{"compound": "PbSiC2", "space_group": "#156", "method": "PBEsol", "volume [Å³/atom]": 14.0}